Simulation summary

HISS run on m-hafnium oxide, Hf-site Mg neighboring Hf-site Ti, net spin 0 μB at charge 0 and 1 μB at charge -1, in a metastable form at charge -1 (remark: one charge is never the lowest (negative U); the host also self-traps holes; such values missed their lab check) finished: emission FWHM at 0 K for hole capture in charge state -1 = 0.61 eV
HISS run on alpha-Al2O3 [R-3c], In on Al's site, net spin 1 μB at charge -1 and 0 μB at charge -2 (remark: one charge is never the lowest (negative U); such values missed their lab check) finished: emission FWHM at 0 K for hole capture in charge state -2 = 0.70 eV
HISS run on alpha-quartz silica [P3221, no. 154], Si-site Ge neighboring H at an interstitial site, net spin 1 μB at charge 0 and 0 μB at charge -1 (remark: it has rearranged away from the named sites; one charge is never the lowest (negative U); such values missed their lab check) finished: emission linewidth at 0 K for electron capture by the 0 charge state = 0.58 eV, emission FWHM at 0 K for hole capture in charge state -1 = 0.57 eV
DD-r²SCAN run on 4H-silicon carbide [P63mc, no. 186], Si-site Sc neighboring the Si vacancy, on the hexagonal site of Si and the quasi-cubic site of Si, net spin 2 μB at charge -1 and 3 μB at charge -2, in a metastable form at charge -1 (remark: the same atoms are lower as another defect; may be a broken-symmetry spin state; the spin is unsure; the pair isn't bound at some charges; such values missed their lab check) finished: emission linewidth at 0 K for electron capture by the -1 charge state = 0.33 eV, emission FWHM at 0 K for hole capture in charge state -2 = 0.33 eV
HISS run on wurtzite gallium nitride [P63mc, no. 186], N-site O neighboring the N vacancy, net spin 0 μB at charge +2 and 1 μB at charge +1, in a metastable form at charge +2 (remark: the pair isn't bound at some charges; such values missed their lab check) finished: emission FWHM at 0 K for hole capture in charge state +1 = 0.43 eV
HISS run on ordered Hf0.5Zr0.5O2 [Pc, no. 7], Hf-site W neighboring H at an interstitial site, net spin 0 μB at charge +3 and 1 μB at charge +2 (remark: the pair isn't bound at some charges; the host also self-traps holes; such values missed their lab check) finished: emission FWHM at 0 K for hole capture in charge state +2 = 0.54 eV
HISS run on hexagonal lanthanum oxide, La-site vanadium, net spin 0 μB at charge +2 and 1 μB at charge +1 (remark: the host also self-traps holes; such values missed their lab check) finished: emission FWHM at 0 K for hole capture in charge state +1 = 0.56 eV
DD-r²SCAN run on zincblende indium phosphide, P-on-In antisite, net spin 0 μB at charge +2 and 1 μB at charge +1 (remark: such values missed their lab check) finished: emission linewidth at 0 K for electron capture by the +2 charge state = 0.13 eV, emission FWHM at 0 K for hole capture in charge state +1 = 0.22 eV
DD-r²SCAN run on InGaZnO4 [P2/m], Hf on In's site next to a vacancy of Ga, with its cations ordered, on the In site with 6 O neighbours at a mean 2.19 Å, net spin 2 μB at charge 0 and 1 μB at charge -1 (remark: one charge is never the lowest (negative U); such values missed their lab check) finished: emission linewidth at 0 K for electron capture by the 0 charge state = 0.51 eV, emission FWHM at 0 K for hole capture in charge state -1 = 0.39 eV
DFT (r2SCAN) run on 3C-gallium phosphide, Ga-site Pd, net spin 1 μB at charge -2 and 0 μB at charge -3 (remark: such values missed their lab check) finished: emission FWHM at 0 K for hole capture in charge state -3 = 0.14 eV
hybrid DFT (HSE06) run on wurtzite aluminum nitride, Al-site Si neighboring the Al vacancy, net spin 3 μB at charge +1 and 2 μB at charge 0 (remark: the spin is unsure; such values missed their lab check) finished: emission linewidth at 0 K for electron capture by the +1 charge state = 0.43 eV, emission FWHM at 0 K for hole capture in charge state 0 = 0.51 eV
DD-r²SCAN run on diamond cubic Si [Fd-3m], C on Si's site next to interstitial F, net spin 1 μB at charge 0 and 0 μB at charge -1, in a metastable form at charge -1 (remark: one charge is never the lowest (negative U); one charge would lose its carrier to a band; such values missed their lab check) finished: emission FWHM at 0 K for hole capture in charge state -1 = 0.18 eV
DD-r²SCAN run on zincblende cadmium telluride [F-43m, no. 216], Cd-site Ge, net spin 1 μB at charge +1 and 0 μB at charge 0 (remark: such values missed their lab check) finished: emission linewidth at 0 K for electron capture by the +1 charge state = 0.15 eV, emission FWHM at 0 K for hole capture in charge state 0 = 0.14 eV
HISS run on boron nitride [F-43m, no. 216], B-site Cr, net spin 2 μB at charge +1 and 3 μB at charge 0 (remark: such values missed their lab check) finished: emission FWHM at 0 K for hole capture in charge state 0 = 0.58 eV
hybrid DFT (HSE06) run on monoclinic ZrO2 [P21/c], Pt on Zr's site, net spin 1 μB at charge -3 and 0 μB at charge -4, in a metastable form at charge -4 (remark: one charge is never the lowest (negative U); it has rearranged away from the named sites; the host also self-traps holes; such values missed their lab check) finished: emission FWHM at 0 K for hole capture in charge state -4 = 0.47 eV
HISS run on bixbyite yttrium oxide, Y vacancy, on the Y site with 6 O neighbours at a mean 2.28 Å, net spin 1 μB at charge -2 and 0 μB at charge -3 (remark: one charge is never the lowest (negative U); such values missed their lab check) finished: emission linewidth at 0 K for electron capture by the -2 charge state = 0.58 eV
DD-r²SCAN run on α-quartz germanium dioxide, O-site S, net spin 1 μB at charge +1 and 0 μB at charge 0 (remark: the same atoms are lower as another defect; such values missed their lab check) finished: emission linewidth at 0 K for electron capture by the +1 charge state = 0.53 eV, emission FWHM at 0 K for hole capture in charge state 0 = 0.52 eV
DFT (r2SCAN) run on cubic Sc2O3 [Ia-3], vacancy of O, net spin 0 μB at charge +2 and 1 μB at charge +1 (remark: such values missed their lab check) finished: emission linewidth at 0 K for electron capture by the +2 charge state = 0.54 eV, emission FWHM at 0 K for hole capture in charge state +1 = 0.55 eV
DFT (r2SCAN) run on monoclinic gallium oxide, Ga-site Be neighboring the O vacancy, on the Ga site with 4 O neighbours at a mean 1.84 Å and the O site with 3 Ga neighbours at a mean 1.91 Å, net spin 1 μB at charge 0 and 0 μB at charge -1, in a metastable form at charge -1 (remark: one charge is never the lowest (negative U); the host also self-traps holes; such values missed their lab check) finished: emission FWHM at 0 K for hole capture in charge state -1 = 0.53 eV
DD-r²SCAN run on rutile TiO2 [P42/mnm], Au on Ti's site, net spin 0 μB at charge -1 and 1 μB at charge -2 (remark: depends on the cell's size; the host also self-traps holes; a lower state was found; such values missed their lab check) finished: emission FWHM at 0 K for hole capture in charge state -2 = 0.57 eV
hybrid DFT (HSE06) run on sinoite (disilicon dinitride oxide), Si-site Cu, net spin 1 μB at charge -2 and 0 μB at charge -3 (remark: such values missed their lab check) finished: emission FWHM at 0 K for hole capture in charge state -3 = 0.54 eV
hybrid DFT (HSE06) run on hafnium silicate [I41/amd, no. 141], Si-site B, net spin 1 μB at charge 0 and 0 μB at charge -1 (remark: such values missed their lab check) finished: emission linewidth at 0 K for electron capture by the 0 charge state = 0.61 eV
DD-r²SCAN run on zinc-blende SiGe [F-43m], Sb on Si's site next to a vacancy of Si, an ordered alloy, net spin 1 μB at charge 0 and 2 μB at charge -1 (remark: the same atoms are lower as another defect; the spin is unsure; such values missed their lab check) finished: emission linewidth at 0 K for electron capture by the 0 charge state = 0.08 eV, emission FWHM at 0 K for hole capture in charge state -1 = 0.07 eV
DFT (r2SCAN) run on C [Fd-3m], Mg on C's site, net spin 2 μB at charge 0 and 1 μB at charge -1 (remark: such values missed their lab check) finished: emission FWHM at 0 K for hole capture in charge state -1 = 0.10 eV